| crystal | symmetry | case | theory | remark | result |
|---|---|---|---|---|---|
| F_O defect in a-In-Zn-O (In/Zn = 1/5) | - | at an O site with original Zn–O bonds of 2.00 and 2.11 Å and In–O bonds of 2.15 and 2.21 Å | HSE06 | a learned potential made the glass; not checked against measurements; one site in one model; in a larger cell the conduction band may take its electrons | transition level ε(+1/−1) measured down from the CBM -0.80 eV |
| HF* + O* -> OH* + F* step on the Cu(111) slab | - | - | harmonic transition-state theory on rev-vdW-DF2 | this method missed its lab check on barriers; a lower minimum lies just before the saddle | 200 °C forward rate constant per site at unit coverages, log10(k/s⁻¹) 13.0; 300 °C forward rate constant per site at unit coverages, log10(k/s⁻¹) 13.1; 400 °C forward rate constant per site at unit coverages, log10(k/s⁻¹) 12.9 |
| O-covered Mo(110) (0.50 ML, threefold sites, 2×1) | - | surface Mo atom (bonded to O and 10 Mo, and to 2 Si of the adsorbate; 1.0 Å below the adsorbate-free surface's top heavy atom) beside intact adsorbed Si2H6, at a coverage of 0.89/nm² | PBEsol ΔSCF on r2SCAN+rVV10 geometries | its lab check passed, but had no case like this; partly dissociated, with a bond stretched by over 18% | Mo 3d5/2 binding energy (referenced to the Fermi level, calibrated to one measured line) 227.94 eV; XPS chemical shift of Mo 3d5/2 from the substrate component 0.05 eV |
| Zn_Al in CoAl(110) (top surface layer, Al/Co-terminated) | - | - | RPBE on rescaled rev-vdW-DF2 geometries | the same calculation in rev-vdW-DF2 missed its lab check on pure metals | formation energy of substitutional Zn on the Al site (referenced to the elemental solids) 0.90 eV; energy change on moving the impurity to this site from an equivalent site 4.1 Å below the surface -0.31 eV |
| Al substituting for Ru at the Σ5 (310)[001] symmetric tilt grain boundary in RuAl with the CsCl structure | - | on an Ru site 2.5 Å from the boundary plane, one antisite atom per 0.84 nm² | r2SCAN | not checked against measurements | bulk-to-segregation-site energy difference for the solute, substitutional in bulk RuAl as reference (negative = exothermic segregation) 0.44 eV |
| isolated P⁰–Pb⁰ atom pair | - | lowest electronic state found, head-on collision, vs. center-of-mass energy | scalar-relativistic CCSD(T) | not checked against measurements | minimum interatomic separation R_min in a collision at 300 eV 0.847 angstrom; minimum interatomic separation R_min in a collision at 1000 eV 0.604 angstrom |
| CO* → C* + O* on Ni/Si-terminated NiSi(111) | - | - | harmonic transition-state theory on RPBE//rev-vdW-DF2 | - | 200 °C forward rate constant, log10(k/s⁻¹) -2.4; 300 °C forward rate constant, log10(k/s⁻¹) 0.1; 400 °C forward rate constant, log10(k/s⁻¹) 1.9; log10 of the reactive sticking probability at 300 °C -10.3 |
| bond scission of adsorbed SiFN(CH3)2 that gives N(CH3)2* and SiF* on the Si-terminated (111) surface of NiSi2 | - | - | harmonic transition-state theory on rev-vdW-DF2 | this method missed its lab check on barriers | 200 °C forward rate constant, log10(k/s⁻¹) 8.8; 300 °C forward rate constant, log10(k/s⁻¹) 9.7; 400 °C forward rate constant, log10(k/s⁻¹) 10.3; log10 of the reverse reaction rate per site in s⁻¹ at unit coverages and 300 °C 10.9 |
| CF4/a-Al2O3 with 7.2 surface OH groups per nm² | - | molecular adsorption, coverage 0.90 nm⁻² | rev-vdW-DF2//r2SCAN+rVV10 | not checked against measurements; one small patch, and a learned potential made the glass; the surface is metastable, as it has a lower form; a bond of the surface opens | binding energy to the surface (negative if bound) -0.26 eV |
| SiN adsorbed on Ru/Si-terminated CsCl-type RuSi(110) | - | - | optB88-vdW//rev-vdW-DF2 | the same calculation in rev-vdW-DF2 missed its lab check | formation energy relative to NH3(g), SiH4(g) and H2(g) 0.02 eV |
| dried amorphous SiO2, with strained, exposed Si and 1.4 free OH per nm² | - | reaction O-H* + SiMe3(NMe2) → O-SiMe3* + HNMe2 (first ligand exchange), in-plane supercell area 1.45 nm² | rev-vdW-DF2//r2SCAN+rVV10 | not checked against measurements; a more strongly bound state lies off this path; one patch of a glass that a learned potential made | pre-reaction adsorption energy, negative when bound -0.96 eV |
| Ru | P63/mmc | in tension along [0001], other stresses relaxed | r2SCAN | - | interatomic distance for the most elongated Ru–Ru neighbor pair under 0% tensile strain 2.641 angstrom; interatomic distance for the most elongated Ru–Ru neighbor pair under 1% tensile strain 2.656 angstrom; interatomic distance for the most elongated Ru–Ru neighbor pair under 2.5% tensile strain 2.679 angstrom; interatomic distance for the most elongated Ru–Ru neighbor pair under 5% tensile strain 2.719 angstrom |